First-principles data

When Au substituting for Si in Ni3Si [Pm-3m] (25% Au) is calculated with DFT (r2SCAN), the near-Fermi-level density of states (DOS, window half-width ≈ 0.4 eV) is 0.780 states/eV per atom, the spin polarization near E_F is -40.28 %, the total magnetic moment per cell is 2.836 μB and the largest on-site spin moment is 0.265 μB.

When the (001) face of YFeF6 [Fm-3m] (12.3 Å thick) is calculated with hybrid DFT (HSE06), the ionization potential (IP) is 9.50 eV.

We ran PET-OMat-S (machine-learned potential) on the (001) face of TaNb2O6 [P42/mnm] (13.1 Å thick) and found that its surface energy σ is 1.10 J/m2.

We ran MACE-MPA-0+D3(BJ) (machine-learned potential) on RbTl2Tb3S6 [C2/m] and found that its modulus of rigidity (Hill average) is 26.81 GPa, its E_VRH is 67.01 GPa, its highest zone-center phonon frequency of the computed cell is 270.9 cm^-1, its Poisson's ratio from the Hill-averaged bulk and shear moduli is 0.250, its polycrystalline longitudinal sound velocity is 3.608 km s⁻¹ and its polycrystalline transverse sound velocity is 2.084 km s⁻¹.

We ran HSE03 on a Mg_Ga center in a sheet of InGaSSe (substituted fraction x = 1/9) (remark: doubtful) and found that its CBM depth below vacuum is 5.14 eV.

Experimentally, MnPt3 (Pm-3m) has an ordered moment of 3.6 μB (Cu3Au type, for Mn, 77 K, atomically ordered). When L12 MnPt3 is calculated with DFT (r2SCAN), the near-Fermi-level density of states (DOS, window half-width ≈ 0.4 eV) is 0.682 states/eV per atom, the spin polarization near E_F is 11.28 % and the largest on-site spin moment is 4.120 μB.

We ran DFT (LDA) on a neutral Te_S center (site 3 of 3) in Pb8S5SeTe2 [P2/m] (32-atom supercell, referenced to the pure elements) (remark: doubtful: it includes the strain energy of another functional's geometry) and found that its formation energy is 0.37 eV.

We ran r²SCAN+D3(BJ)-ATM+SOC on CsTiSeS2 [P-1] (remark: doubtful: it includes the strain energy of another functional's geometry) and found that its ΔE_f is -1.47 eV/atom.

When the (101) face of Ti5Ga3 [I4/mcm] (8.9 Å thick) is calculated with MACE-MPA-0 (machine-learned potential), the surface energy σ is 1.70 J/m2.

When a neutral H_i center in KCd2F5 [Immm] (supercell of 32 atoms) is calculated with DFT (r2SCAN), the maximum change in position of a host atom is 0.571 Å.

When ZrTaNb2 [P4/mmm] is calculated with optB88-vdW, the incompressibility is 147 GPa.

When a 2D form of Hf5S8Se2 [C2/m] (1-layer) is calculated with r²SCAN+rVV10, the energy of cleavage is 0.29 J/m2.

When the (001) surface of K2NiF4-type Ca2SiO4 [I4/mmm] (17.4 Å film) is calculated with DFT (LDA) (remark: doubtful: it includes the strain energy of another functional's geometry), the surface energy σ is 1.00 J/m2.

When Ba2InTe4 [P21/m] is calculated with DFT (r2SCAN), the ΔE_f is -1.36 eV/atom.

When the (001) face of Cs4RuO4 [I4/m] (11.8 Å thick) is calculated with hybrid DFT (HSE06) (remark: not the ground state), the largest on-site spin moment is 1.190 μB.

When Ga5P3As2 [Imm2] is calculated with BLYP, the directionally averaged hole effective mass (harmonic mean) is 0.157 m0.

We ran hybrid DFT (HSE06) on the (10-10) face of ScPt3Al2 [P63/mmc] (11.1 Å thick) (remark: doubtful: it includes the strain energy of another functional's geometry) and found that its surface energy σ is 2.10 J/m2.

We ran DFT-PBEsol on a (101)-oriented film of Mg4GaSn (film thickness ~11 Å, {111}-oriented with respect to the parent cubic axes, Cd in place of the outermost Mg) and found that its calculated band gap is 0.00 eV.

We ran DFT-PBEsol on CmPt2 [Fd-3m] (remark: doubtful) and found that its near-Fermi-level density of states (DOS, window half-width ≈ 0.4 eV) is 0.607 states/eV per atom.

When a neutral V_Mo center in Sc2MoCr [P4mm] (32-atom supercell, referenced to the pure elements) is calculated with BEEF-vdW (remark: doubtful: it includes the strain energy of another functional's geometry), the formation energy is 2.68 eV.

When SnTa2Te6 [P-1] is calculated with r²SCAN+D3(BJ), the near-Fermi-level density of states (DOS, window half-width ≈ 0.4 eV) is 0.474 states/eV per atom.

When TaTeSe3 [Ama2] is calculated with DFT-PBEsol, the volume per atom is 23.7 Å3/atom.

When the (11-20) face of RbLiPdF6 [P312] (5.2 Å thick) is calculated with hybrid DFT (HSE06), the surface energy σ is 0.80 J/m2.

When the (010) face of B3NPAs [Cm] (8.9 Å thick) is calculated with SG4 (remark: doubtful: it includes the strain energy of another functional's geometry), the surface energy σ is -0.12 J/m2.